{"compound": "MgB2(10-11) (P6/mmm) on top of YP(100) (Fm-3m), fit 2", "method": "r²SCAN+rVV10", "ideal work of separation (W_sep) [J/m^2]": 1.51, "minimum atom–atom distance between film and substrate [Å]": 2.03, "contact potential difference Φ(MgB2) − Φ(YP) [eV]": -0.407}
{"compound": "Ba3MgNb2O9(10-12) (P-3m1) on top of SiGe(110) (F-43m), fit 2", "method": "r²SCAN+rVV10", "ideal work of separation (W_sep) [J/m^2]": 1.48, "minimum atom–atom distance between film and substrate [Å]": 1.72, "interfacial dipole energy [eV]": -1.81}
{"compound": "TiW(100) (Fd-3m) [bcc (100)] on top of YSi2(001) (I41/amd)", "method": "r²SCAN+rVV10", "ideal work of separation (W_sep) [J/m^2]": 4.06, "minimum atom–atom distance between film and substrate [Å]": 2.44, "contact potential difference Φ(TiW) − Φ(YSi2) [eV]": -0.592}
{"compound": "Na(100) (Im-3m) on top of ZrB12(100) (Fm-3m)", "method": "r²SCAN+rVV10", "ideal work of separation (W_sep) [J/m^2]": 1.38, "minimum atom–atom distance between film and substrate [Å]": 2.44, "contact potential difference Φ(Na) − Φ(ZrB12) [eV]": -2.21}
{"compound": "Bi2Te3(0001) (R-3m) on top of Si(110) (Fd-3m), fit 2", "method": "r²SCAN+rVV10", "ideal work of separation (W_sep) [J/m^2]": 0.727, "minimum atom–atom distance between film and substrate [Å]": 2.51, "interfacial dipole energy [eV]": 0.182}
{"compound": "LiZnP(110) (F-43m) on top of Ca3AsN(100) (Pnma)", "method": "r²SCAN+rVV10", "ideal work of separation (W_sep) [J/m^2]": 1.23, "minimum atom–atom distance between film and substrate [Å]": 1.99, "interfacial dipole energy [eV]": 1.92}
{"compound": "Fm-3m MgO(100) on P-6m2 InSe(0001)", "method": "r²SCAN+rVV10", "ideal work of separation (W_sep) [J/m^2]": 0.296, "minimum atom–atom distance between film and substrate [Å]": 3.21, "interfacial dipole energy [eV]": 0.0184}
{"compound": "MoO3(100) (Pnma) on top of SrNb6O16(010) (Amm2)", "method": "r²SCAN+rVV10", "ideal work of separation (W_sep) [J/m^2]": 0.343, "minimum atom–atom distance between film and substrate [Å]": 2.36, "interfacial dipole energy [eV]": -0.680}
{"compound": "Sn(110) (I41/amd) on top of V3B2(100) (P4/mbm)", "method": "r²SCAN+rVV10", "ideal work of separation (W_sep) [J/m^2]": 3.30, "minimum atom–atom distance between film and substrate [Å]": 2.39, "contact potential difference Φ(Sn) − Φ(V3B2) [eV]": 0.945}
{"compound": "MgGeP2(110) (I-42d) on top of ZrS2(0001) (P-3m1)", "method": "r²SCAN+rVV10", "ideal work of separation (W_sep) [J/m^2]": 0.261, "minimum atom–atom distance between film and substrate [Å]": 2.82, "interfacial dipole energy [eV]": -0.182}
{"compound": "C2/m SrBi2O4(100) on Fm-3m MnS(100)", "method": "r²SCAN+rVV10", "ideal work of separation (W_sep) [J/m^2]": 0.390, "minimum atom–atom distance between film and substrate [Å]": 2.06, "interfacial dipole energy [eV]": -1.10}
{"compound": "TiO2(112) (I41/amd) on top of ZnGeAs2(100) (I-42d)", "method": "r²SCAN+rVV10", "ideal work of separation (W_sep) [J/m^2]": 0.608, "minimum atom–atom distance between film and substrate [Å]": 1.81, "interfacial dipole energy [eV]": 0.875}